compound  space group  system  theory  result  measured
Sn2SiTe6  P-31m  -  r2SCAN+rVV10  calculated density 6.07 g/cm^3; formation energy ΔE_cp relative to the most competing phases 143 meV per atom; cohesive energy (E_coh) 3.00 eV per atom; electronic density of states at the Fermi level N(E_F) 0.51 per eV per atom  -
Fe2PdAg  #129  -  DFT (r2SCAN)  calculated density 9.63 g/cm^3; formation energy ΔE_cp relative to the most competing phases -3 meV per atom; cohesive energy (E_coh) 4.15 eV per atom; electronic density of states at the Fermi level N(E_F) 0.44 per eV per atom  -
LiMgSc5V2N8  #157  no spin  DFT (r2SCAN)  calculated density 4.41 g/cm^3; cohesive energy (E_coh) 5.82 eV per atom  -
Pt2WO5  #1  -  DFT (r2SCAN)  calculated density 9.76 g/cm^3; formation energy ΔE_cp relative to the most competing phases 89 meV per atom; cohesive energy (E_coh) 5.51 eV per atom; electronic density of states at the Fermi level N(E_F) 0.23 per eV per atom  -
SrFeAsO  #6  -  DFT (r2SCAN)  calculated density 5.47 g/cm^3; formation energy ΔE_cp relative to the most competing phases 10 meV per atom; cohesive energy (E_coh) 4.58 eV per atom; electronic density of states at the Fermi level N(E_F) 0.17 per eV per atom  -
P3O7  #9  -  r2SCAN+rVV10  calculated density 2.65 g/cm^3; formation energy ΔE_cp relative to the most competing phases 32 meV per atom; cohesive energy (E_coh) 5.15 eV per atom  -
FeGa2Ge  #63  -  DFT (r2SCAN)  calculated density 7.27 g/cm^3; cohesive energy (E_coh) 3.41 eV per atom; electronic density of states at the Fermi level N(E_F) 0.363 per eV per atom  -
Sc2In2N3  #164  -  DFT (r2SCAN)  calculated density 6.15 g/cm^3; formation energy ΔE_cp relative to the most competing phases 73 meV per atom; cohesive energy (E_coh) 5.09 eV per atom; electronic density of states at the Fermi level N(E_F) 0.04 per eV per atom  -
Pd3Te2  #155  -  DFT (r2SCAN)  calculated density 8.86 g/cm^3; cohesive energy (E_coh) 3.77 eV per atom; electronic density of states at the Fermi level N(E_F) 0.336 per eV per atom  Pd3Te2 (Rh3Te2 type, Cmcm): density 9.87 g/cm³ (X-ray density, X-ray diffraction)
InSnSiN3  P63  -  r2SCAN+rVV10  calculated density 5.47 g/cm^3; formation energy ΔE_cp relative to the most competing phases 219 meV per atom; cohesive energy (E_coh) 4.58 eV per atom  -
BaZrSnO5  #119  -  DFT (r2SCAN)  calculated density 6.25 g/cm^3; formation energy ΔE_cp relative to the most competing phases 52 meV per atom; cohesive energy (E_coh) 6.06 eV per atom  -
NaBe2BC2  #62  -  DFT (r2SCAN)  calculated density 2.02 g/cm^3; formation energy ΔE_cp relative to the most competing phases 146 meV per atom; cohesive energy (E_coh) 5.08 eV per atom  -
Ni3OsO6  #146  -  r2SCAN+U  calculated density 7.59 g/cm^3; electronic density of states at the Fermi level N(E_F) 0.235 per eV per atom  -
BiGaO3  #1  -  DFT (r2SCAN)  calculated density 8.32 g/cm^3; cohesive energy (E_coh) 4.40 eV per atom  -
CuRuO5  #14  -  r2SCAN+rVV10  calculated density 5.72 g/cm^3; formation energy ΔE_cp relative to the most competing phases 157 meV per atom; cohesive energy (E_coh) 4.23 eV per atom  -
BiNbSe4  P63/mmc  -  r2SCAN+rVV10  calculated density 6.73 g/cm^3; formation energy ΔE_cp relative to the most competing phases 220 meV per atom; cohesive energy (E_coh) 3.84 eV per atom; electronic density of states at the Fermi level N(E_F) 0.46 per eV per atom  -
Ni2Pd7Te  #12  -  DFT-PBEsol  calculated density 11.37 g/cm^3; formation energy ΔE_cp relative to the most competing phases 60 meV per atom; electronic density of states at the Fermi level N(E_F) 1.22 per eV per atom  -
zirconium tetrabromide  #13  -  r2SCAN+rVV10  calculated density 4.25 g/cm^3; formation energy ΔE_cp relative to the most competing phases -174 meV per atom; cohesive energy (E_coh) 3.96 eV per atom  ZrBr4 (Pa-3): density 3.98 g/cm³, cohesive energy 3.75 eV per atom (heats of formation)
NiIr  #123  -  DFT (r2SCAN)  calculated density 16.72 g/cm^3; formation energy ΔE_cp relative to the most competing phases 71 meV per atom; cohesive energy (E_coh) 5.84 eV per atom; electronic density of states at the Fermi level N(E_F) 0.86 per eV per atom  -
Al3C2N  #166  -  DFT (r2SCAN)  calculated density 3.03 g/cm^3; cohesive energy (E_coh) 5.71 eV per atom  -
MnNbN  #129  -  DFT (r2SCAN)  calculated density 7.66 g/cm^3; formation energy ΔE_cp relative to the most competing phases 85 meV per atom; cohesive energy (E_coh) 5.62 eV per atom; electronic density of states at the Fermi level N(E_F) 0.47 per eV per atom  -
SrCoSc2S6  C2/m  -  DFT (r2SCAN)  calculated density 3.32 g/cm^3; formation energy ΔE_cp relative to the most competing phases 189 meV per atom; cohesive energy (E_coh) 4.80 eV per atom  -
InGeSb  P63mc  -  r2SCAN+rVV10  calculated density 6.63 g/cm^3; formation energy ΔE_cp relative to the most competing phases 229 meV per atom; cohesive energy (E_coh) 3.07 eV per atom; electronic density of states at the Fermi level N(E_F) 0.37 per eV per atom  -
Ag2CuSbO4  P21/c  -  r2SCAN+rVV10  calculated density 7.75 g/cm^3; formation energy ΔE_cp relative to the most competing phases 61 meV per atom; cohesive energy (E_coh) 3.97 eV per atom  -